Computed values

formula; symmetry; case; functional; remark; result
TiN(001)/a-HfO2/TiN(001) stack with 5.2 extra O atoms per nm²; -; "Hf atom (bonded to 6 O at 2.05 to 2.19 Å; 3.0 Å from the defect's centre; 2.9 Å into the amorphous HfO2 from the electrode's outer plane) at an N vacancy (in the electrode's outer plane) in a stack"; PBEsol ΔSCF on r2SCAN geometries; "atoms' shifts narrowly missed their lab check; one small model of the interface; the stack has a lower, rebuilt form; atoms move off their sites; the shift's zero is unsure by a few tenths of an eV; the frozen core made Hf's shifts 21% too large in test molecules"; "Hf 4f BE shift (reference: mean peak position in defect-free amorphous HfO2, 3–5.5 Å from the metal) 0.21 eV; Hf 4f initial-state BE shift relative to the average for atoms between 3 and 5.5 Å from the metal in pristine amorphous HfO2 0.43 eV; final-state contribution to the Hf 4f core-level shift relative to the average line 3 to 5.5 Å from the metal in defect-free amorphous HfO2 -0.22 eV"
the gas-phase ion-pair formation e⁻ + LaBr2 → LaBr⁺ + Br⁻ + e⁻; -; -; B2GP-PLYP-D3(BJ)//ωB97X-D3(BJ); not checked against measurements; thermochemical threshold Eth(0 K) 7.12 eV
cubic Sn7Ir3; Im-3m, #229; r2SCAN lattice parameters and atomic positions; r2SCAN+SOC; -; Fermi velocity averaged over the Fermi surface 3.62 ×10⁵ m/s
CO2 adsorbed on Ni(111); -; -; RPBE//rev-vdW-DF2; the same calculation in rev-vdW-DF2 missed its lab check; "binding energy to the surface (negative if bound) 0.08 eV; formation energy referenced to gas-phase H2O, CH4 and H2 2.10 eV"
amorphous oxide with a metal composition of In:Ga:Zn = 5:1:3; -; O atom (neighbours Zn at 1.92 Å (which has 4 O), In at 2.04 Å (6 O), In at 2.06 Å (6 O)), defect-free, melt-quenched sample 4; r2SCAN ΔSCF; "not checked against measurements; a learned potential made the glass"; O 1s binding energy relative to the average for oxygen in the defect-free film -0.32 eV
wurtzite-type ZnO with beryllium substituted on 8.33% of the cation sites; -; (0001)-oriented film at -2% biaxial strain, single Zn44Be4O48 special quasirandom structure, monodomain; LDA; not checked against measurements; "piezoelectric coefficient e33 1.05 C/m2; piezoelectric coefficient e31 -0.82 C/m2; piezoelectric coefficient e15 -0.60 C/m2; effective piezoelectric stress coefficient e31,f of a clamped film -1.30 C/m2"
elementary step Ti(CH3)F3(ads) + H(ads) → TiF3(ads) + CH4(ads) on the Al-terminated (110) surface of Al3Ti; -; -; rev-vdW-DF2; -; "r(Ti···C) of the scissile bond in the transition structure 2.25 Å; C-H separation at the saddle point for the nascent bond 1.51 Å; imaginary frequency of the transition state (magnitude, rigid slab) 907 cm⁻¹; net Bader charge of the adsorbate at the transition state -1.75 e; E_ZPE(TS) − E_ZPE(IS) -0.02 eV"
CHCHCHCH* + O* → CHCHCHC* + OH* on Mo(110); -; -; rev-vdW-DF2; -; "r(C···H) of the scissile bond in the transition structure 1.57 Å; H-O separation at the saddle point for the nascent bond 1.22 Å; imaginary frequency of the transition state (magnitude, rigid slab) 1432 cm⁻¹; net Bader charge of the adsorbate at the transition state -2.40 e; E_ZPE(TS) − E_ZPE(IS) -0.10 eV"